First-principles data

1. strontium bismuth nitride Sr3BiN (P63/mmc): r2SCAN crystallographic density Dx 5.58 g/cm^3, E_hull (compound itself excluded from the hull) -168 meV per atom
2. Fe2In2Th4GePO10 (P4mm): r2SCANh (remark: the magnetic order is undecided) highest magnetic moment on any atom 3.01 Bohr magnetons, magnetic polarization J 0.00 T, ferromagnetic stabilization energy relative to the lowest competing magnetic order -186 meV per magnetic atom
3. FeGaGe2 (P-3m1): r2SCAN ΔEf 0.1 eV per atom
4. Be2InSi2N5 (P63mc): r2SCAN ΔEf -0.8 eV per atom
5. aluminum rhodium oxide Al2RhO5 (P4/mmm): r2SCAN crystallographic density Dx 4.46 g/cm^3, E_hull (compound itself excluded from the hull) 283 meV per atom, cohesive energy 5.50 eV per atom, density of states at the Fermi level 0.10 per eV per atom
6. AgRuO(PO4) (Pmc21): r2SCAN+rVV10 volume 12 Å3/atom
7. manganese tungsten oxide Mn2WO5 (P-1): r2SCAN+U ΔEf -2.1 eV per atom
8. intermetallic PtGa2 (I41/acd): PBEsol bulk modulus B 132 GPa
9. bismuth selenide Bi4Se5 (P21/m): r2SCAN+rVV10 ΔEf -0.4 eV per atom
10. barium iron cobalt silicide BaFeCo8Si4 (I4/mcm): r2SCAN magnetic moment 0.8 Bohr magnetons per atom
11. LaAu3C3 (C2/m): r2SCAN ΔEf -0.4 eV per atom
12. ScZrF7 (Cmcm), (130) surface: r2SCAN+rVV10 surface formation energy 0.5 J m⁻²
13. Si2O3F2 (P6mm): r2SCAN bulk modulus B 45 GPa
14. titanium technetium oxide Ti2TcO6 (P21/c): r2SCAN+U volume 11 Å3/atom
15. ZnAlSbSe (R3m), (01-18) surface: r2SCAN+rVV10 surface formation energy 0.6 J m⁻²
16. intermetallic Cs2AuSn (I-42m), (110) surface: r2SCAN surface formation energy 0.1 J m⁻²
17. manganese iridium copper telluride Mn3IrCu3Te (C2/m): r2SCAN shear elastic modulus 42 GPa, tensile modulus 113 GPa
18. intermetallic FeGa2 (P4/mmm): r2SCAN crystallographic density Dx 7.35 g/cm^3, cohesive energy 3.54 eV per atom, density of states at the Fermi level 0.27 per eV per atom
19. scandium silicide Sc2Si (P4/nmm): r2SCAN crystallographic density Dx 3.22 g/cm^3, cohesive energy 4.89 eV per atom, density of states at the Fermi level 0.654 per eV per atom
20. CsKCoH3 (P-3): r2SCAN volume 21 Å3/atom
21. CuWNO6 (P-1): r2SCAN+rVV10 volume 12 Å3/atom
22. Mn4IrAl (Amm2): r2SCAN highest magnetic moment on any atom 3.70 Bohr magnetons, magnetic polarization J 0.00 T, unsigned degree of spin polarisation at EF 0.00 %, ferromagnetic stabilization energy relative to the lowest competing magnetic order -204 meV per magnetic atom
23. manganese gold germanide MnAuGe (F-43m): r2SCAN shear elastic modulus 19 GPa, tensile modulus 54 GPa
24. GeTe2 (Pa-3): vdW-DF3-opt2 magnetic moment 0.0 Bohr magnetons per atom
25. intermetallic Ti7MnAl24 (P4mm): r2SCAN magnetic moment 0.0 Bohr magnetons per atom
26. BiP2O6F (P-1): r2SCAN+rVV10 calculated Eg 5.3 eV
27. NiSnSb2S6 (P21/c): r2SCAN+rVV10 ΔEf -0.4 eV per atom
28. FeNi3Ge3As (Pm): r2SCAN crystallographic density Dx 8.11 g/cm^3, E_hull (compound itself excluded from the hull) 38 meV per atom, cohesive energy 4.33 eV per atom, density of states at the Fermi level 0.29 per eV per atom
29. silver titanium telluride Ag4TiTe4 (Ama2): r2SCAN+rVV10 magnetic moment 0.0 Bohr magnetons per atom
30. strontium nickel hafnium oxide SrNiHf2O6 (I4/mmm): r2SCAN+U magnetic moment 0.0 Bohr magnetons per atom
31. Ti4B2N (P21/m): r2SCAN shear elastic modulus 144 GPa, tensile modulus 346 GPa
32. intermetallic Zr4VFe6Al (P-3m1), double counting: fixed, bands: r2scan, kelvin: 600: r2SCAN+DMFT at 600 K with a fixed double counting, paramagnetic calculated paramagnetic-phase band gap from dynamical mean-field theory 0.0 eV, largest screened local moment along one axis from paramagnetic DMFT 0.59 Bohr magnetons, maximum root-mean-square z component of the instantaneous local moment in DMFT 1.86 Bohr magnetons